| formula | space group | functional | result |
|---|---|---|---|
| monoclinic C7H7AgO3S | P21/c, monoclinic | r2SCAN+rVV10 | occupation n_4d per Ag atom 9.9; occupied Ag 4d band centre relative to the VBM -1.34 eV; occupation n_1s per H atom 0.7; occupied H 1s band centre relative to the VBM -5.66 eV; occupation n_2p per C atom 2.9; occupied C 2p band centre relative to the VBM -4.85 eV |
| Gd2Fe17C3 | R-3m | r²SCAN | occupation n_5d per Gd atom 2.4; mean energy of the filled gadolinium 5d states measured from the Fermi level -2.86 eV; occupation n_4f per Gd atom 7.0; mean energy of the filled gadolinium 4f states measured from the Fermi level -4.67 eV; occupation n_3d per Fe atom 6.7; mean energy of the filled iron 3d states measured from the Fermi level -2.66 eV |
| monoclinic CaInTaO5 | C2/c, monoclinic | r²SCAN | occupation n_2p per O atom 5.0; occupied O 2p band centre relative to the VBM -2.07 eV |
| monoclinic In3MoO7 | P21, monoclinic | r2SCAN+U | occupation n_5s per In atom 0.6; occupied In 5s band centre relative to the VBM -5.54 eV; occupation n_5p per In atom 0.7; occupied In 5p band centre relative to the VBM -3.97 eV; occupation n_4d per Mo atom 3.4; occupied Mo 4d band centre relative to the VBM -4.49 eV |
| tetragonal Mg4Pd15Sb | P4/mmm, tetragonal | r²SCAN | occupation n_4d per Pd atom 9.4; mean energy of the filled palladium 4d states measured from the Fermi level -2.60 eV; occupation n_5s per Sb atom 1.6; mean energy of the filled antimony 5s states measured from the Fermi level -9.63 eV; occupation n_5p per Sb atom 3.0; mean energy of the filled antimony 5p states measured from the Fermi level -4.90 eV |
| monoclinic BaIn2Sn3 | C2/m, monoclinic | r²SCAN | occupation n_5s per Sn atom 1.5; mean energy of the filled tin 5s states measured from the Fermi level -6.98 eV; occupation n_5p per Sn atom 2.6; mean energy of the filled tin 5p states measured from the Fermi level -2.87 eV |
| orthorhombic Sr2Zn3Ge | Fmmm, orthorhombic | r²SCAN | occupation n_3d per Zn atom 10; mean energy of the filled zinc 3d states measured from the Fermi level -7.38 eV; occupation n_4s per Ge atom 1.8; mean energy of the filled germanium 4s states measured from the Fermi level -8.18 eV; occupation n_4p per Ge atom 4.3; mean energy of the filled germanium 4p states measured from the Fermi level -1.95 eV |
| orthorhombic ScZrIr | Pnma, orthorhombic | r²SCAN | occupation n_3d per Sc atom 1.7; mean energy of the filled scandium 3d states measured from the Fermi level -1.93 eV; occupation n_4d per Zr atom 3.1; mean energy of the filled zirconium 4d states measured from the Fermi level -2.29 eV; occupation n_5d per Ir atom 8.0; mean energy of the filled iridium 5d states measured from the Fermi level -3.05 eV |
| Chevrel-type CdMo6S8 | - | r²SCAN | occupation n_4d per Cd atom 10; mean energy of the filled cadmium 4d states measured from the Fermi level -9.26 eV; occupation n_4d per Mo atom 5.2; mean energy of the filled molybdenum 4d states measured from the Fermi level -2.74 eV; occupation n_3p per S atom 4.5; mean energy of the filled sulfur 3p states measured from the Fermi level -3.96 eV |
| hexagonal Sr2CuZn2P3 | P63/mmc, hexagonal | r²SCAN | occupation n_3d per Cu atom 9.8; occupied Cu 3d band centre relative to the VBM -3.34 eV; occupation n_3d per Zn atom 10; occupied Zn 3d band centre relative to the VBM -7.90 eV; occupation n_3p per P atom 4.8; occupied P 3p band centre relative to the VBM -3.27 eV |
| GaZr4N2S | P-6m2 | r²SCAN | occupation n_4s per Ga atom 1.2; mean energy of the filled gallium 4s states measured from the Fermi level -6.24 eV; occupation n_4p per Ga atom 2.2; mean energy of the filled gallium 4p states measured from the Fermi level -2.38 eV; occupation n_4d per Zr atom 2.7; mean energy of the filled zirconium 4d states measured from the Fermi level -3.35 eV |
| PbCd2Ni6Te3O18 | P63/m | r2SCAN+U | occupation n_2p per O atom 5.1; occupied O 2p band centre relative to the VBM -2.96 eV |